Simulation summary

1. GaN(0001), with three Cl for every four top Ga atoms, etch step *GaCl2 + HF(g) → *GaCl2-F + H (on 1 N) (HF splitting its H-F bond), periodic surface cell, 1.05 nm² in area: rev-vdW-DF2//r²SCAN+rVV10 (remark: not checked against measurements; a barrierless path may exist; a higher saddle may lie on the way; other bonds change too; the polar slab has an unscreened field; the product isn't quite the equation's; the saddle covers only a later part of the step; the saddle covers only part of the step) transition-state energy relative to the final state, ETS − EFS 0.54 eV